Simulation summary

- orthorhombic Mg₆Pt₅ intermetallic (#65): r2SCAN meta-GGA (remark: elastically unstable) density 10.1 g/cm^3
- orthorhombic La₂Zn₃Ga₅ intermetallic (#72): r2SCAN meta-GGA unscreened plasma frequency 4.00 eV, √⟨v_F²⟩ 7.13 ×10⁵ m/s, product of resistivity and mean free path 24.0 ×10⁻¹⁶ Ω m², minimum plasma frequency 3.35 eV, largest principal plasma frequency 4.56 eV, ρλ along the most favorable axis 19.8 ×10⁻¹⁶ Ω m²
- orthorhombic YPS (#62): GW (G0W0 from r²SCAN) computed energy band gap 0.95 eV
- rhombohedral ErHCl (#166): r²SCAN+rVV10 unscreened plasma frequency 1.62 eV, √⟨v_F²⟩ 3.27 ×10⁵ m/s, product of resistivity and mean free path 75.0 ×10⁻¹⁶ Ω m², minimum plasma frequency 0.43 eV, largest principal plasma frequency 1.96 eV, ρλ along the most favorable axis 53.1 ×10⁻¹⁶ Ω m²